With ωB97M-V//ωB97X-D3(BJ), we obtain for the vapor-phase elimination of atomic O from TaO(OH) to give Ta(OH) (remark: not checked against measurements; spin-contaminated) a bond dissociation energy (BDE) at 0 K of 7.99 eV. With PBEsol ΔSCF on r2SCAN+rVV10 geometries, we obtain for a C atom (in CH; bonded to H, and to O and Ir of the surface) of reacted CH2 (split into CH (on Ir and O) and H (on Ir)) on (111) surface of iridium with 25% of its fcc hollows occupied by oxygen in a 2×2 superstructure (surface coverage 0.98 nm⁻²) (remark: not checked against measurements; other products may be lower) a carbon 1s core-electron binding energy shift (ΔCEBE) from C bonded to 4 H in gaseous CH4, after addition of the work function of the surface without adsorbate of 0.16 eV. With PBEsol on rescaled r2SCAN geometries, we obtain for one H atom captured by the Al monovacancy in RhAl (rhodium aluminide) in Pm-3m, no. 221 (H coordinated by 2 Rh and 1 Al) (remark: not checked against measurements) a binding energy of interstitial hydrogen to the vacancy excluding ZPE (positive for attraction) of 0.96 eV and a zero-point-corrected vacancy binding energy E_bind of interstitial H (ZPE from r2SCAN, positive when binding is favorable) of 0.97 eV. Calculations on SiClI3 bound to the Si-terminated (210) face of TiSi (unit cell with b < c < a) with detailed balance with unit sticking on rev-vdW-DF2 (remark: this method missed its lab check on binding energies; an adsorbate has partly split; some starts fell apart, so it may be short-lived) yield a log₁₀ of the desorption rate coefficient in s⁻¹ at 200 °C of -7.5, a log₁₀ of the desorption rate coefficient in s⁻¹ at 300 °C of -3.4 and a log₁₀ of the desorption rate coefficient in s⁻¹ at 400 °C of -0.5. Calculations on an antiparallel bilayer of HfS2 on H-MoTe2 in AbA CbA stacking (sites labeled bottom to top, uppercase for anions and lowercase for cations, strained to the same lattice parameter) with r2SCAN+rVV10 (remark: not checked against measurements; rough, as the gap is nearly or fully closed) yield a valence band maximum at the K point with respect to the top-surface vacuum level of -5.290 eV, a layer-projected weight of the valence band maximum (VBM) on layer 1 from the bottom of 100 %, a layer-projected weight of the valence band maximum (VBM) on layer 2 from the bottom of 0.00 %, an E_CBM(M) − E_vac (top side) of -5.189 eV, a projected weight of the lowest-energy conduction band state on layer 1 from the bottom of 3 % and a projected weight of the lowest-energy conduction band state on layer 2 from the bottom of 97 %. With PBE0-D3(BJ)/SMD//B3LYP-D4, we obtain for the aqueous cleavage of the Si-N bond of Si(NH2)(OH)2-NH2 (a cluster model of silicon nitride) by F⁻ (3 further explicit waters, etchant at 1 mol/L, associative path) (remark: this method missed its lab check; in ωB97M-V/SMD it lies below a neighboring minimum, so is no barrier from that side) a TS3 free energy referenced to the free reactants (H transfer, 25 °C) of 27.6 kJ/mol. With harmonic transition-state theory on RPBE//rev-vdW-DF2, we obtain for the reaction 2 NH* → NH2* + N* on N-terminated ε-TaN(10-11) (remark: a much lower path may exist) a log10 k_fwd (s⁻¹ per site, unit coverages) at 200 °C of -10.1, a log10 k_fwd (s⁻¹ per site, unit coverages) at 300 °C of -6.2, a log10 k_fwd (s⁻¹ per site, unit coverages) at 400 °C of -3.4 and a log10 of the reverse reaction rate per site in s⁻¹ at unit coverages and 300 °C of -1.0. With HSE06 on r2SCAN+rVV10 geometries, we obtain for zirconium-doped tetragonal HfO2 (P42/nmc) at 25% cation substitution, dopants stacked in consecutive adjacent cation planes normal to the polar structure's c axis (Hf24Zr8O64 cell at its equilibrium lattice parameters) (remark: not checked against measurements) an offset of the highest occupied level from that of the polar Pca2_1 phase, aligned at the anions of -0.19 eV and a conduction band minimum relative to that of the polar Pca21 phase (aligned at the anions) of 0.20 eV. With rev-vdW-DF2, we obtain for CCHCHCCHC* dissociation to CCHCHC* + CHC* on Si-terminated TiSi2 (C54) (111) (remark: this method missed its lab check; the surface itself rearranges) an Ea from the adsorbed reactant of 1.95 eV. With PBEsol on r2SCAN+rVV10 geometries, we obtain for a shorted capacitor of tetragonal (P4mm) BaTiO3 (001) between Pt(001) electrodes (13 cation planes thick, ending in TiO2, fcc Pt strained to fit the film, abrupt single-domain model) (remark: the same calculation in HSE06 missed its lab check; carriers spilled into the film in r2SCAN+rVV10, so barriers and fields reflect a pinned band edge, not the interface) a Φn (P pointing away from the interface) of 0.17 eV, an electron injection barrier at the electrode to which the polarization points of -0.31 eV, an EF − EV at the interface that the polarisation points away from of 1.64 eV and a hole Schottky barrier height with polarization pointing toward the interface of 2.11 eV. With LAK on r2SCAN geometries, we obtain for an In atom (bonded to 6 O; 3.04 Å from the defect) at interstitial H (charge -1; as a hydroxyl; nearest metals Ga at 2.3 Å, Ga at 2.6 Å, In at 2.9 Å, Ga at 2.9 Å and Zn at 3.0 Å) in amorphous InGaZnO4 (cooled at 270 K/ps) (remark: such values missed their lab check, which had only other elements; a learned potential made the glass; metals trap two of the electrons, and in HSE06 such forms are almost never as stable as charge +1; includes a lasting rearrangement of the glass) a ¹¹⁵In quadrupolar coupling constant C_Q of 167 MHz. With DFT (PBEsol), we obtain for the band of the rock of CH3 bonded to Si (the highest in wavenumber of 3 such; 3 modes per cell) at the reacting site after the step Si-H* + SiMe3(NMe2) → Si-SiMe3* + HNMe2 on Si(110) with each topmost Si atom capped by a single H (cell area 1.3 nm²) (remark: not checked against measurements; the product may have lower forms; rough, from few k-points) an infrared band strength per cell, summed over the two in-plane axes of 190 km/mol. Calculations on a C atom (bonded to O and Co; one of 2 alike) of intact adsorbed CoCp(CO)2 on pristine α-Al2O3(0001) (surface coverage 0.73 nm⁻²) with r2SCAN ΔSCF on r2SCAN+rVV10 geometries (remark: not checked against measurements) yield an initial-state part of the C 1s shift (relative to C bonded to O and Co in gaseous CoCp(CO)2) of 1.77 eV. With DFT (PBEsol), we obtain for Be at an interstitial site (Be_{i}) in 4H-silicon carbide in P63mc, no. 186 (at the lowest point of the migration energy curve) (remark: not checked against measurements) a V_rel (q = +2, EF = VBM) of 3.3 Å3 and an Ω_rel for q = +2 with EF at the conduction-band minimum of 3.7 Å3. With PBE0-D3(BJ)//ωB97X-D3(BJ), we obtain for gaseous Hf(OEt)2 (name: diethoxohafnium) (remark: not checked against measurements) a vertical ionization energy of 6.28 eV, an AIE of 5.91 eV, an adiabatic electron affinity Eea of 0.22 eV and a vertical electron detachment energy of the anion of 0.51 eV. Calculations on SiHCH2CHCH2 adsorbed on CoSi(100) exposing both Co and Si atoms with optB88-vdW//rev-vdW-DF2 (remark: the same calculation in rev-vdW-DF2 missed its lab check) yield a formation energy taking CH4(g), SiH4(g) and H2(g) as reference states of 1.24 eV. Calculations on the F dopant at the O site of amorphous Ga-Zn-O with cation ratio Ga:Zn = 1:2 (O site, d(O–Zn) = 1.95, 1.97, 2.00, 2.02 Å in the pristine structure) with hybrid DFT (HSE06) (remark: a learned potential made the glass; not checked against measurements; one site in one model) yield a reaction energy ΔE for V_O (charge 0) + ½F2 → filled site (charge +1) with EF at the conduction band minimum (negative if favourable) of -4.42 eV and a reaction energy ΔE for V_O (charge +2) + ½F2 → filled site (charge +1) with EF at the conduction band minimum (negative if favourable) of -4.89 eV. Calculations on molybdenum thermal ALD on Mo(111) with Mo((CH3)3CN)2(N(CH3)2)2 in the first half-cycle and H2O in the second (doses: 10 Pa for 2 s then 100 Pa for 10 s, with 5 s purges) with a mean-field microkinetic model on RPBE//rev-vdW-DF2 (worse than guessing on published processes) (remark: this model missed its lab check; the model has no sink for the precursor's carbon, so any that stays limits growth; saturation is unsure, as dense layers rebuild the surface; no growth of Mo, with solid Mo4O11 favoured; that may be false, as this functional puts deposition too far uphill) yield a net areal density of Mo atoms added per cycle at 100 °C of 0.00 atoms/nm², a net areal density of Mo atoms added per cycle at 200 °C of 0.00 atoms/nm², a net areal density of Mo atoms added per cycle at 300 °C of 0.00 atoms/nm² and a net areal density of Mo atoms added per cycle at 400 °C of 0.00 atoms/nm². With optB88-vdW//rev-vdW-DF2, we obtain for MoOF4 (molybdenum oxytetrafluoride) in P21/c, no. 14 (remark: not checked against measurements; has imaginary modes) an enthalpy of formation at 298 K, harmonic phonons, from solid Mo with O2 gas at 1 bar and F2 gas at 1 bar of -2.574 eV/atom. Calculations on Al(N(CH3)2)F adsorbed on Al-terminated RuAl(100) with r2SCAN+rVV10//rev-vdW-DF2 (remark: the same calculation in rev-vdW-DF2 missed its lab check) yield an E_form (ref. Al(s), CH4(g), NH3(g), HF(g), H2(g)) of -0.97 eV. With transition-state theory on r2SCAN+rVV10, we obtain for the reaction Cl* + H* → HCl(g) (recombinative desorption) at the two atoms of one dimer (Ge-Cl and Ge-H) on otherwise clean Si(001)-2×1, with its top two layers of Ge (2.36 nm² surface cell) (remark: this method missed its lab check on barriers; the products lie above the transition state) a log k (base 10, s⁻¹), 400 °C of 1.2, a log k (base 10, s⁻¹), 600 °C of 4.0, a log k (base 10, s⁻¹), 800 °C of 5.7 and a log k (base 10, s⁻¹), 1000 °C of 6.9. With transition-state theory on HSE06-D3(BJ)//r2SCAN+rVV10, we obtain for the reaction [C4H9O3P]H* + Ru(EtCp)2 → [C4H9O3P]Ru(EtCp)* + EtCpH (Ru(EtCp)2 = bis(ethylcyclopentadienyl)ruthenium) at a full inhibitor layer of butylphosphonic acid (bound by BuPO3H2 + OH* → PC4H10O3* + H2O; 5.6 per nm²) on Cu2O(100) with 5.6 bridging OH per 100 Å² (model for the native oxide on copper) (A = 1.43 nm², P = 10 Pa) (remark: not checked against measurements; a surface atom is drawn up, over an unknown barrier; crowded by its periodic images; from a constrained structure, not a true saddle; with estimated vibrations) an activation energy of the reaction from the adsorbed state, from the local Arrhenius slope at 250 °C of 8.53 eV and a log10 of the first-order rate constant for reaction of the adsorbed species, in s⁻¹, at 250 °C of -68.2. With HISS, we obtain for a Si dangling bond (backed by two Si and one O) near the interface of SiO2 on Si(001) (1.3 Å into the Si from interface 1) (remark: one site in one model; shallow levels aren't counted) a ground-state charge state in the p-type limit (EF at the Si VBM) of 1 e and an equilibrium defect charge for the Fermi level at EC of Si of 0.00 e. Calculations on nitrogen vacancy near the Al2O3/GaN(0001) interface (1.5 Å inside GaN from its Ga-polar (0001) interface with Al2O3 (interface 1), bonded to 4 Ga) with hybrid DFT (HSE06) (remark: one site in one model; a metastable level; the defect moves or rebonds away from this site; includes a wider rearrangement of the stack; not converged with the cell's size; this method missed its lab check) yield a thermodynamic charge transition level ε(+3/+2) referenced to the GaN valence band maximum of 2.05 eV, a (+3/+2) charge transition level below the CBM of GaN of 1.16 eV, a defect level (+3/+2) above EV of a-Al2O3 of 2.46 eV and a CTL (+3/+2) depth below the a-Al2O3 CBM of 2.98 eV. Calculations on an In atom (bonded to 5 O; to 6 O without the defect; 3.98 Å from the defect) at an O vacancy holding one H (charge -1; as H on metal; the missing O was bonded to 1 In and 3 Ga; nearest metals In at 2.0 Å, Ga at 2.1 Å, Ga at 2.2 Å, Ga at 2.4 Å and Ga at 3.2 Å) in indium gallium oxide (amorphous, 1 In per 2 Ga) with HSE06 on r2SCAN geometries (remark: such values missed their lab check, which had only other elements; a learned potential made the glass; metals trap two of the electrons, and in HSE06 such forms are almost never as stable as charge +1) yield a ¹¹⁵In quadrupolar coupling constant C_Q of -274 MHz. With transition-state theory on r2SCAN+rVV10, we obtain for the reaction [C6H5N]H* + Hf(MeCp)2Me(OMe) → [C6H5N]Hf(MeCp)2(OMe)* + CH4 (Hf(MeCp)2Me(OMe) = methoxo(methyl)bis(methylcyclopentadienyl)hafnium) at a full inhibitor layer of aniline (bound by aniline → C6H6N* + ½ H2; 2.0 per nm²) on clean W(110) (A = 1.48 nm², P = 10 Pa) (remark: not checked against measurements; a spectator ligand has slipped on or left its metal; with estimated vibrations) a log10 of the net turnover frequency in s⁻¹ at 150 °C, neglecting competing reactions of -5.5, a log10 of the net turnover frequency in s⁻¹ at 250 °C, neglecting competing reactions of -5.3 and a log10 of the net turnover frequency in s⁻¹ at 350 °C, neglecting competing reactions of -5.1. Calculations on the homogeneous gas-phase protolytic reaction between GeH4 and CH3OH producing GeH3OCH3 and H2 with transition-state theory with Eckart tunneling on r2SCAN-D4//ωB97X-D3(BJ) (remark: the same calculation in ωB97M-V missed its lab check on rates) yield a base-10 logarithm of the limiting high-pressure rate constant k∞ in cm³ molecule⁻¹ s⁻¹ at 100 °C of -34.6, a base-10 logarithm of the limiting high-pressure rate constant k∞ in cm³ molecule⁻¹ s⁻¹ at 200 °C of -30.0, a base-10 logarithm of the limiting high-pressure rate constant k∞ in cm³ molecule⁻¹ s⁻¹ at 300 °C of -27.0 and a base-10 logarithm of the limiting high-pressure rate constant k∞ in cm³ molecule⁻¹ s⁻¹ at 400 °C of -24.8. With scalar-relativistic MP2, we obtain for a single gas-phase pair of neutral Si and Os atoms (lowest-lying state found, unrestricted orbitals) (remark: unlike r2SCAN's) a number of unpaired electrons (nα − nβ) at r = 0.6 Å of 0.00, a number of unpaired electrons (nα − nβ) at r = 1.8 Å of 0.00 and a number of unpaired electrons (nα − nβ) at r = 2 Å of 0.00. Calculations on a single gas-phase pair of neutral V and Pd atoms (collision: head-on, energy: CM frame, electronic state: lowest found) with scalar-relativistic LDA (remark: not checked against measurements) yield a distance of closest approach at 1000 eV of 0.596 angstrom and a distance of closest approach at 3000 eV of 0.4135 angstrom. With r2SCAN+rVV10, we obtain for the band of the N-H stretch of NH bonded to Al and Mo (one mode per cell) at the reacting site after the step N-H* + MoO2Cl2 → N-MoO2Cl* + HCl on AlN(10-10) passivated with one NH2 group on every outermost Al and one H atom on every outermost N (cell area 0.9 nm²) (remark: the product may have lower forms) a mean length of the bonds involved in the stretch of 1.024 angstrom and a Cartesian interatomic force constant along the bond of 38.9 eV/Å². With harmonic transition-state theory on RPBE//rev-vdW-DF2, we obtain for the CHCHCHCHCC* + O* → CCHCHCHCC* + OH* step on the (111) surface of Cu a log10 k_fwd (s⁻¹ per site, unit coverages) at 200 °C of 5.6, a log10 k_fwd (s⁻¹ per site, unit coverages) at 300 °C of 7.0, a log10 k_fwd (s⁻¹ per site, unit coverages) at 400 °C of 7.9 and a log10 of the reverse reaction rate per site in s⁻¹ at unit coverages and 300 °C of 2.5. Calculations on a Si vacancy (VSi) in WSi2 (tungsten disilicide) in I4/mmm, no. 139 with PBEsol + dilute-defect thermodynamics (remark: not checked against measurements; may not be converged with the cell's size) yield an effective energy of formation of the defect at low temperature, stoichiometric crystal of 2.03 eV.